Calculated properties

r2SCAN+SOC run on As2Cs2Ni in No. 63 finished: valence-band spin splitting = 0.00 meV, k-linear spin-splitting coefficient of the valence band = 0.00 eV Å, energy separation of the spin-split conduction bands = 0.00 meV, SOC-induced spin-splitting parameter α (conduction band) = 0.00 eV Å
r2SCAN+rVV10 run on Br9CaRb3Sn2 in No. 164 finished: effective mass of electrons in the (001) plane = 0.43 m0, c-axis electron effective mass = 0.68 m0
r2SCAN+rVV10 shifted to the HSE06 gap run on Hg2NO4 in No. 14 finished: 589 nm refractive index for polarization 33° off the c-axis = 2.07, b-axis refractive index at 589 nm = 2.13, refractive index at 589 nm for light polarized at 22° to a = 2.51
r2SCAN+rVV10 shifted to the HSE06 gap run on Cl3INa in No. 12 finished: long-wavelength index of refraction = 2.48, high-frequency dielectric constant ε∞ = 6.16, refractive index at 589 nm = 3.55, optical anisotropy Δn in the long-wavelength limit = 1.300, double refraction for 589 nm light = 3.329, absorption threshold for vertical transitions at α = 1 μm⁻¹ = 2.06 eV
r²SCAN run on GaHfNb2 in No. 63 finished: principal component of the electric field gradient at the hafnium site = 14.8 ×10²¹ V/m², EFG asymmetry parameter η at the Hf site = 0.11, absolute value of eQV_zz/h at the hafnium nucleus = 1206 MHz, highest Hf NQR frequency = 258 MHz, principal component of the electric field gradient at the gallium site = 5.14 ×10²¹ V/m², EFG asymmetry parameter η at the Ga site = 0.33
r²SCAN run on AgLa4Pd12 in No. 229 finished: lightness in the CIE L*a*b* color space = 75, CIELAB red-green coordinate a* = 1, b* (CIELAB color) = -3, CIELAB chroma C* = 3
r²SCAN run on InRh2Sc3 in No. 123 (remark: metallic, and in good metals electrons carry most of the heat) finished: B/G = 2.18, longitudinal sound velocity = 5.01 km/s, sound velocity vT (shear mode) = 2.67 km/s, mean sound speed = 2.98 km/s, characteristic Debye temperature Θ = 335 K, glass limit of κ_lat = 0.82 W/m-K
r²SCAN run on LiAu6In in P-6m2 finished: real relative permittivity (n² − k²) at 633 nm = -17, imaginary permittivity ε″ at 633 nm = 8.1
r²SCAN run on CCoSr in No. 14 finished: first-neighbor distance r(Co–C) = 1.86 Å, first-neighbor distance r(Sr–C) = 2.87 Å
r²SCAN run on AgMgAsO4 in I-4 finished: heat of formation = -1.62 eV atom⁻¹
r2SCAN+U run on F6HfV in No. 225 finished: slope of Eg versus pressure = -66.0 meV/GPa, computed V(dE_g/dV) = 5.49 eV, computed derivative of the smallest direct gap with respect to ln V = 4.82 eV, logarithmic volume derivative of the magnetic moment = 0.07, incompressibility K = 83.2 GPa
r²SCAN run on BaIn12Ir4 in No. 229 finished: cell volume per atom = 32.0 Å3/atom